Simulation summary

1. CsSnTeSe2 (P-1): r2SCAN+rVV10 cell volume per atom 36 Å^3/atom
2. CaNi8Co3(PO4)8 (P1): r2SCAN+U ρ 4.15 g/cc, energy relative to competing phases 12 meV per atom